First-principles data

DD-RSH-CAM run on InAlP2 (P-4m2), F on P's site (remark: a charge may not be stable) finished: transition level above valence band (0/-2) = 2.21 eV, transition level below conduction band (0/-2) = 0.17 eV
DD-r2SCAN run on 4H-SiC (#186), defect pair of a Ga-on-Si substitution and a B-on-C substitution, lowest formation energy configuration for each q (remark: the pair may not be bound; not checked against measurements) finished: transition level above valence band (-1/-2) = 2.10 eV, pressure coefficient of the transition level's height above the valence band (-1/-2) = 5 meV/GPa, pressure coefficient of the transition level's depth below the conduction band (-1/-2) = -1 meV/GPa
DD-RSH-CAM run on Dy2O3 (Ia-3), interstitial Cr (remark: a lower state may be missing; less sure for a partly filled d or f shell; the host's gap may be too wide; this method missed its lab check) finished: transition level above valence band (+4/+3) = 0.62 eV, transition level below conduction band (+4/+3) = 6.11 eV, transition level above valence band (+3/+2) = 3.66 eV, transition level below conduction band (+3/+2) = 3.07 eV, transition level above valence band (+2/+1) = 5.23 eV, transition level below conduction band (+2/+1) = 1.50 eV
r²SCAN run on monoclinic Ga2O3, defect pair of Li at an interstitial site and a Zn-on-Ga substitution, lowest formation energy configuration for each q (remark: one charge would lose its carrier to a band; not checked against measurements) finished: transition level above valence band (+2/+1) = -0.41 eV, pressure coefficient of the transition level's height above the valence band (+2/+1) = -21 meV/GPa, pressure coefficient of the transition level's depth below the conduction band (+2/+1) = 66 meV/GPa
rev-vdW-DF2 run on Si substitutional at the Se site of freestanding single-layer 1T-ZrSe2 (remark: a shallow level, mostly set by the cell's size; depends on the cell's size; such values missed their lab check) finished: transition level above valence band (+2/+1) = 0.07 eV, transition level below conduction band (+2/+1) = 0.39 eV, transition level relative to the vacuum level (+2/+1) = -5.69 eV
G0W0 from r2SCAN + r2SCAN relaxation energies run on normal spinel MgAl2O4, Pd-on-Mg substitution (remark: less sure for a partly filled d or f shell; the host's gap may be too narrow; not converged with the cell's size; not checked against measurements) finished: transition level above valence band (-1/-2) = 6.79 eV
r²SCAN run on rutile (TiO2), Re-on-Ti substitution, total magnetic moment 2 μB for q = +1 and 3 μB for q = 0, metastable configuration at q = +1 (remark: depends on the cell's size; this method missed its lab check) finished: transition level above valence band (+1/0) = 1.71 eV, transition level below conduction band (+1/0) = 0.51 eV
HSE run on fluorite CeO2, Pt-on-Ce substitution (remark: spin-orbit coupling matters here, and is left out; less sure for a partly filled d or f shell; r2SCAN misplaces the host's 4f levels; the host's gap may be too narrow) finished: transition level above valence band (+2/0) = 1.56 eV, transition level below conduction band (+2/0) = 2.06 eV, transition level above valence band (0/-2) = 2.00 eV, transition level below conduction band (0/-2) = 1.63 eV